Simulation summary

## alpha-quartz silicon(IV) oxide in #154, Zr_Si–Liᵢ pair
hybrid DFT (HSE06) results
remark: the host may rearrange around Zr_Si–Li_i(-1)
(0/-1) CTL above the VBM: 6.31 eV
(0/-1) CTL below the CBM: 1.47 eV

## sulvanite (Cu₃S₄V), Si_V
r²SCAN with HSE06 band edges results
(0/-1) CTL above the VBM: 0.80 eV
(0/-1) CTL below the CBM: 1.23 eV

## B₆F₂O₁₁Sr₃ in #4, Li_Sr, Wyckoff position 2a (0.02, 0, 0.24)
r²SCAN with HSE06 band edges results
remark: further charges may be stable
(0/-1) CTL above the VBM: 1.80 eV
(0/-1) CTL below the CBM: 5.45 eV

## orthorhombic perovskite calcium zirconium trioxide, Nb_Zr
hybrid DFT (HSE06) results
(+1/0) CTL above the VBM: 4.32 eV
(+1/0) CTL below the CBM: 1.34 eV
(0/-1) CTL above the VBM: 4.82 eV
(0/-1) CTL below the CBM: 0.84 eV
(-1/-2) CTL above the VBM: 5.46 eV
(-1/-2) CTL below the CBM: 0.20 eV